Simulation summary

We ran r2SCAN+rVV10 on rescaled PBEsol geometries on the solute Mn on the (111) surface of Cu (Fm-3m) (unreconstructed, with the B step (close-packed, with a triangular microfacet), on the vicinal (332) surface with terraces 11.7 Å wide, one Mn per 7.6 Å of step, with Mn in place of a step-edge Cu atom) and found that its Mn magnetic moment is 4.2 Bohr magnetons.